| Compound | Space group | Case | Functional | co-adsorption energy of neighbouring H2 fragments from a machine-learning interatomic potential at its own optimised geometries [eV] |
|---|---|---|---|---|
| Ti2SnC MAX phase | P63/mmc | (0001) surface | PET-MAD | -3.13 |